1. Cu at the Σ11 (113)[1-10] symmetric tilt grain boundary in fcc Al, substituting for Al 2.5 Å from the boundary plane, one solute atom per 0.93 nm²: DFT-r2SCAN (remark: this method missed its lab check) solute binding energy relative to a substitutional site in bulk Al, negative if bound 0.05 eV
2. Sc at the Al(111)/TiN(111) coincidence interface with Ti-terminated TiN, substituting on the most compressed Al site, one solute atom per 0.90 nm², matched at 13:12 surface cells, rotated by 16.1°, TiN strained by -1.7% and -1.7%: DFT-r2SCAN (remark: not checked against measurements; an idealized interface, with no sites tried inside the TiN) solute binding energy relative to a substitutional site in bulk Al, negative if bound -0.09 eV
3. Sn at the coincidence interface of Al(111) with Al2-terminated α-Al2O3(0001), substituting on the most compressed Al site, one solute atom per 0.83 nm², matched at 3:1 surface cells, rotated by 30°, Al2O3 strained by 2.8% and 2.8%: DFT-r2SCAN (remark: not checked against measurements; an idealized interface, with no sites tried inside the Al2O3; the interface's composition is only metastable) solute binding energy relative to a substitutional site in bulk Al, negative if bound 0.02 eV